First-principles data

We ran PBEsol on Ru migration by the interstitial mechanism in anatase TiO2 (I41/amd) (path: the lowest for long-range travel, charge +4) (remark: a rival form or path lies close; not checked against measurements) and found that its ΔVm (> 0 if the migration barrier rises under compression) is -0.5 Å³.
We ran PBEsol ΔSCF on r2SCAN+rVV10 geometries on a C atom (in C3H7O2V; bonded to H, O and 2 C) of the adsorbed product of the step O-H* + O-VO(OiPr)2* → (O)2VO(OiPr)* + iPrOH (earlier: VO(OiPr)3 binds at O-H and loses OiPr as iPrOH) on non-crystalline SiO2 carrying 4.1 OH per nm² of surface (surface concentration Γ = 0.69 nm⁻²) (remark: its lab check passed, but had no case like this; one small patch, and a learned potential made the glass; the surface is metastable, as it has a lower form; the product may have lower forms) and found that its C 1s binding energy (referenced to the vacuum level of the adsorbate-free surface, calibrated to one measured line) is 292.50 eV.
We ran r²SCAN on a Ga atom (bonded to 5 O; 2.02 Å from the defect) at an O vacancy (charge +2; the missing O was bonded to 2 Ga and 1 Zn; nearest metals Ga at 2.0 Å, Zn at 2.2 Å, Ga at 2.2 Å, Ga at 2.9 Å and Ga at 2.9 Å) in amorphous In-Ga-Zn oxide (In:Ga:Zn = 1:3:2) (remark: such values missed their lab check; a learned potential made the glass) and found that its ⁷¹Ga NMR quadrupolar coupling parameter C_Q is -15.7 MHz and its quadrupolar asymmetry is 0.75.
When substitutionally Ga-doped MgZnO2 (Pmc21, 6.25% of Zn sites, 1.3×10²¹ cm⁻³) (chemically ordered alloy, periodic neutral impurities, r2SCAN lattice of the undoped host, spin-orbit coupling neglected) is calculated with TASK on r2SCAN geometries (remark: the same calculation in HSE06 missed its lab check), the calculated change in the gap between the host-like VBM and CBM on doping is -0.147 eV.